Task: estimate the r2SCAN shifted to the HSE06 gap result for K3InV2O8 (P-3m1).
Answer: lowest photon energy with direct absorption coefficient α_dir ≥ 1 μm⁻¹ 5.26 eV, theoretical absorption threshold measured from the band-gap energy 0.18 eV, lowest photon energy with direct absorption coefficient α_dir ≥ 10 μm⁻¹ 5.35 eV, coefficient of direct absorption for 589 nm light 0.00 per μm and ideal solar cell efficiency for a 0.5 μm thick absorber with direct absorption only 0.0 %